Computed values

GGA-PBE gives a neutral Fe-on-Pd antisite in Fe2Pt3PdNi2 [Cmmm] (calculated in a cell of 32 atoms) an average DOS within approximately ±0.4 eV of the Fermi level of 0.884 states/eV per atom, an electron spin polarization in an energy window around EF of -47.81 %, a total spin magnetic moment of the cell of 40.01 μ_B and a largest single-site spin moment (m_max) of 3.217 μ_B.
PBEsol+D3 predicts that the rutile-type calcium dibromide (001) surface (slab thickness = 8.8 Å) has a calculated Eg of 4.27 eV.
GGA-PBE gives a neutral Au-on-Se antisite (4-fold site) in a sheet of AuInSe2 (calculated in a cell of 36 atoms) a geometric thickness (center to center of the outermost atoms) of 3.773 Å, an average outward displacement of the defect's nearest neighbors of 0.170 Å and a maximum change in position of a host atom of 0.247 Å.
PBE+D3(BJ) gives the CdBiO2Br (010) surface [P2_1/m] (slab thickness = 6.3 Å) a conduction band minimum below the vacuum level of 2.96 eV.
PET-OMAD-S (machine-learned potential) gives a neutral La vacancy defect (site 1 of 7) in La7RuPdTe2 [Cm] (33-site supercell, all Δμ = 0 relative to the elemental phases) a ΔEf of 1.30 eV.
r²SCAN gives Fe2Ni [Immm] a net magnetic moment μ of 2.09 μB per atom.
MACE-MPA-0 (machine-learned potential) predicts that Fe7Co5NiPt [Amm2] (remark: doubtful: the cell and its end members may not have kept one structure) has an enthalpy of mixing ΔH_mix from the Cmmm end members Fe7Co5Ni2 and Fe7Co5Pt2 of -2.163 meV atom⁻¹.
GGA-PBE gives MgAg2 [C2/m] an E_form of -0.14 eV per atom.
HSE predicts that the antifluorite dilithium selenide (111) surface (slab thickness = 13.7 Å) has a valence band maximum below the vacuum level of 5.18 eV.
r²SCAN gives W substituting for Hf (site 1 of 3) in Hf3P2 [Pnma] (1 in 24) an average DOS within approximately ±0.4 eV of the Fermi level of 0.423 states/eV per atom.
DFT-LDA gives the InLiO (110) surface [P4/mmm] (slab thickness = 8.3 Å) a calculated Eg of 0.00 eV.
r²SCAN+SOC predicts that the rock salt zirconium(III) nitride (001) surface (slab thickness = 13.7 Å) has an average DOS within approximately ±0.2 eV of the Fermi level of 0.297 states/eV per atom.